Simulation summary

crystal & space group & theory & number of 3d electrons per titanium atom in filled states & Ti 3d-band center vs. E$_F$ (occupied states) [eV] & number of 4d electrons per silver atom in filled states & Ag 4d-band center vs. E$_F$ (occupied states) [eV] & number of 3d electrons per zinc atom in filled states & Zn 3d-band center vs. E$_F$ (occupied states) [eV] \\
\hline
Zn$_3$AgTi$_8$ & P4/mmm, tetragonal & DFT-r2SCAN & 3.0 & -1.41 & 9.7 & -5.42 & 9.9 & -7.35 \\